Calculated properties

- O-terminated TiN(111) with 1 ML O on the sites of the next N layer and H on 1/3 of the O atoms, reaction O-H* + TiCl4 → O-TiCl3* + HCl, lateral cell area: 0.93 nm²: optB88-vdW//r2SCAN+rVV10 (remark: not checked against measurements; a structure isn't fully relaxed) ΔE_rxn (separated reactants → adsorbed products) -0.62 eV, ΔE, separated reactants → separated products -0.35 eV, desorption energy of the gaseous by-product 0.27 eV
- Cp/Rh(211), simulation cell of 1.07 nm² in the surface plane: rev-vdW-DF2 Φ at 3.7 adsorbates per nm² 3.87 eV, mean Bader charge per adsorbate at 3.7 per nm² -0.32 e
- ligand-exchange equilibrium [Y(H₂O)₈]³⁺ + HO₂⁻ ⇄ [Y(HO₂)(H₂O)₆]²⁺ + 2 H₂O in aqueous medium, ligand, in any protonation state: peroxide: PBE0-D3(BJ)/SMD//B3LYP-D4 with no outer waters (remark: the same calculation in ωB97M-V/SMD missed its lab check; the method's mean absolute error on like measurements is 8.8 log units) log₁₀ K_bind (25 °C) 14.9
- NiCl₂(101̄4) facet, reaction Ni* + 2 Cl* + pyridine(g) → Ni vacancy + NiCl2(py)(g) (py = pyridine) at a top Ni atom (originally bonded to 5 Cl), lateral cell area of 1.44 nm²: ωB97M-V//r2SCAN+rVV10 (remark: not checked against measurements) energy of the overall reaction per atom removed 2.01 eV